| formula | symmetry | system | theory | result |
|---|---|---|---|---|
| TiGa3 | - | (100) film, about 8 Å thick, with Al for the outermost Ga | DFT (PBE) | density of states within about 0.2 eV of the Fermi level 0.734 states/eV per atom |
| Zr2Ti2NbN5 | C2/m | - | DFT (PBEsol) | density of states within about 0.2 eV of the Fermi level 0.383 states/eV per atom |
| Nb2CN | R-3m | - | DFT (PBE) | density of states within about 0.2 eV of the Fermi level 0.311 states/eV per atom; mean Fermi velocity 7.229 10⁵ m/s |
| ordered PtGe0.5Si0.5 | Pmn21 | (100) surface plane, film 5.4 angstroms in thickness | DFT (PBEsol) | density of states within about 0.2 eV of the Fermi level 0.438 states/eV per atom |
| fluorite-type lanthanum dihydride | - | (110) surface plane, film 4.0 angstroms in thickness | r2SCAN meta-GGA | density of states within about 0.2 eV of the Fermi level 0.409 states/eV per atom |
| rock-salt LaSe | Fm-3m | - | DFT (PBE) | density of states within about 0.2 eV of the Fermi level 0.589 states/eV per atom; mean Fermi velocity 7.002 10⁵ m/s |
| MgIn3 | I4/mmm | (100) surface plane, film 4.6 angstroms in thickness | DFT (PBE) | density of states within about 0.2 eV of the Fermi level 0.648 states/eV per atom |
| PtBiTe | P213 | (001) surface plane, film 13.5 angstroms in thickness | DFT (PBE) | density of states within about 0.2 eV of the Fermi level 0.407 states/eV per atom |